First-principles data

When an antiparallel bilayer of MgI2 with its upper layer shifted 1/6 of the cell's long diagonal from AbC CbA stacking (sites lettered from the bottom, anions in capitals, AbC AcB is at 1/3) is calculated with r²SCAN+rVV10 (remark: not checked against measurements), the relative energy ΔE (reference: AbC AcB stacking) is 40.10 meV per unit cell, the interlayer separation measured between the facing planes of atoms is 3.992 Å and the electrostatic potential jump from the vacuum below to the vacuum above is 0.5 mV.
When ZrSSe over PtSe2 (Se, Zr and S planes from the bottom up) at the AbC AcB/AbC BaC midpoint stacking (site letters run upward, cations lowercase and anions uppercase, layers constrained to equal in-plane lattice constants) is calculated with HSE06-D3(BJ) on r²SCAN+rVV10 geometries (remark: not checked against measurements; sensitive to the layer spacing, which this method didn't relax), the relative energy ΔE (reference: AbC AcB stacking) is 17.12 meV per unit cell.